At the PET-MAD-S 1.6+D3(BJ) (machine-learned potential) level, K2SBr5Cl (space group I4mm) shows a volume of 28.7 Å³ per atom.
At the DFT-HSE06 level, Pd6Au2Ag (space group C2/m) shows a computed band gap of 0.00 eV.
At the SCAN level, osbornite (titanium nitride) shows a computed band gap of 0.00 eV. Experiment gives it a band gap of 0 eV (rock-salt (B1), a metal, no gap).
At the SCAN level, Heusler AlRu2Nb shows a density of states within about 0.4 eV of the Fermi level of 0.064 states/eV per atom.
According to r²SCAN+D3(BJ), an ultrathin sheet of Sn3VSSe7 (space group Pm) (1 ML) has an ionization energy of 5.93 eV.
According to r²SCAN+rVV10, a neutral Ru-on-Pd antisite in RuPdGaAl (space group Pmmm) (32-atom cell, from the pure elements) has a formation energy of 0.10 eV.
At the DFT-HSE06 level, BaAg2In2 (space group P4/nmm) (remark: doubtful: it includes the strain energy of another functional's geometry) shows a formation energy of -0.32 eV per atom.
According to DFT-PBEsol, iron replacing aluminum in Al2CuNi (space group Fm-3m) (on 1 of 16 sublattice sites) has a lattice constant a of 5.795 Å, a mean distance from the doped site to its 8 nearest neighbours of 2.509 Å and a change in volume per atom of -0.455 %.
At the vdW-DF-cx level, Au6InBi5 (space group R32) (remark: doubtful: it includes the strain energy of another functional's geometry) shows a formation energy of -0.06 eV per atom.
At the DFT-r2SCAN level, MoW2Ge2Si4 (space group Fmm2) shows a volume of 14.0 Å³ per atom.
According to DFT-PBEsol, the (001) surface plane of Al8Au (space group I4/mmm) (4.0 Å slab) has a surface energy of 1.07 J/m².
According to DFT-PBEsol, the (10-10) surface of Pb3SnS4 (space group R-3m) (3.6 Å film) has a computed band gap of 0.62 eV.
At the DFT-r2SCAN level, RuOsTa6 (space group C2/m) shows a computed band gap of 0.00 eV.
At the PET-OMat-S (machine-learned potential) level, a neutral Se vacancy (site 3 of 6) in MgCd3Zn2Se6 (space group P3m1) (48-atom cell, from the pure elements) shows a formation energy of 2.65 eV.
According to N12, Ta5Ti (space group P21/m) has a density of states within about 0.4 eV of the Fermi level of 1.477 states/eV per atom.
According to HSE12s, cadmium replacing palladium (site 3 of 5) in AuPd14Mn (space group P4/mmm) (on 1 of 28 sublattice sites) has a density of states within about 0.4 eV of the Fermi level of 0.447 states/eV per atom, a spin polarisation near the Fermi level of -57.98 % and a largest spin moment on one atom of 4.580 μB.